Simulation summary

monoclinic SnP2Se6 (space group C2, #5) by r2SCAN+rVV10 -> magnetic moment per atom 0.00 μ_B/atom
tetragonal RbInSe2 (rubidium indium diselenide) (space group I4/mcm, #140) by a fit to the RPA's screening (on r2SCAN's bands) -> inverse screening length μ 1.19 Å⁻¹
rhombohedral InSeI (indium selenoiodide) (space group R3m, #160) by r2SCAN -> magnetic moment per atom 0.00 μ_B/atom
cubic PmAu2Bi (space group Fm-3m, #225) by r2SCAN (remark: 4f moments left out) -> magnetic moment per atom 0.00 μ_B/atom
monoclinic Tl2Pt3S4 (space group P2/m, #10) by r2SCAN+rVV10 -> E_f -0.47 eV/atom
orthorhombic Y2Cu2BeSi3 (space group Amm2, #38) by r2SCAN -> atomic volume 16.3 Å^3/atom
hexagonal AcZnNS (space group P6_3mc, #186) by r2SCAN+rVV10 -> atomic volume 20.7 Å^3/atom
hexagonal GdPtGe (space group P-6m2, #187) by r2SCAN (remark: the magnetic order is undecided) -> maximum local magnetic moment 7.07 μ_B, saturation magnetic polarisation Js 1.38 T, magnitude of the spin polarization at the Fermi level 24 %, ferromagnetic stabilization energy relative to the lowest competing magnetic order 0.0 meV per magnetic atom
tetragonal MnThN2 (space group P4/mmm, #123) by r2SCAN -> theoretical E_gap 0.00 eV
cubic Ba2NiTaO6 (space group Fm-3m, #225) by r2SCAN -> maximum local magnetic moment 1.12 μ_B, saturation magnetic polarisation Js 0.09 T, magnitude of the spin polarization at the Fermi level 100 %, ferromagnetic stabilization energy relative to the lowest competing magnetic order 5 meV per magnetic atom
tetragonal Sr3Fe2O5I2 (space group I4/mmm, #139) by r2SCAN -> maximum local magnetic moment 3.59 μ_B, saturation magnetic polarisation Js 0.00 T, ferromagnetic stabilization energy relative to the lowest competing magnetic order -366 meV per magnetic atom
RbAlC (space group C2/m) by r2SCAN+rVV10 -> atomic volume 23.2 Å^3/atom
cubic BaZrSe3 (barium zirconium selenide) (space group Pm-3m, #221) by r2SCAN+rVV10 -> rigidity modulus 34.5 GPa, Young's modulus 88.4 GPa
hexagonal Na2AuNbO2 (space group P-6m2, #187) by r2SCAN -> density 7.45 g/cc, decomposition energy (negative if stable) 88 meV atom⁻¹, cohesive energy per atom 4.62 eV/atom, electronic DOS g(EF) 0.11 per eV per atom
monoclinic SrCm2HfO6 (space group P2_1/c, #14) by r2SCAN -> E_f -3.48 eV/atom
cubic LuIn (space group Pm-3m, #221) by r2SCAN -> theoretical E_gap 0.00 eV
Mg2AlCr3O8 (space group R-3m), double counting: following, kelvin: 1200 by PBEsol+DMFT at 1200 K, paramagnetic -> charge gap of the paramagnetic DMFT solution 3.1 eV, largest long-lived local moment of the paramagnet along a single axis from dynamical mean-field theory 2.9 μ_B, largest equal-time local moment along one axis in DMFT 3.07 μ_B
tetragonal MgMn5As4 (space group P-4m2, #115) by r2SCAN -> E_f -0.48 eV/atom
monoclinic Zr5Nb3Cd2Al4 (space group Pm, #6) by r2SCAN -> density 6.63 g/cc, decomposition energy (negative if stable) 50 meV atom⁻¹, cohesive energy per atom 4.90 eV/atom, electronic DOS g(EF) 0.49 per eV per atom
rhombohedral Li2Ni3PdGe2 (space group R3m, #160) by r2SCAN -> magnetic moment per atom 0.00 μ_B/atom
monoclinic NiMn(SeO3)2 (space group P2_1/c, #14) by a study of an altermagnet's splitting in HSE06 (with r2SCAN+U's k-mesh correction) -> average altermagnetic spin splitting (HSE06) 0.047 eV
La2FeN3 (space group Immm) by r2SCAN -> magnetic moment per atom 0.00 μ_B/atom
K2MoO4 (space group C2/m) by DD-r2SCANH with spin-orbit coupling -> theoretical E_gap 8.15 eV
neodymium orthoferrite perovskite by r2SCAN+U (remark: 4f levels left out) -> theoretical E_gap 2.69 eV; vs expt.: optical gap 2.06 eV (orthorhombic)